Calculated properties

Cr2MnP3 (P-3m1, no. 164) / DFT (PBEsol) / atomic volume: 11.9 A^3/atom
NbRuCo (Imma, no. 74), (100) biaxial strain, ε = -1% / PET-OMat-S (machine-learned potential) / atomic volume: 14.1 A^3/atom